AlB₅N₆ (P3m1) by SevenNet-l3i5 (machine-learned potential) → volume 6.7 A^3/atom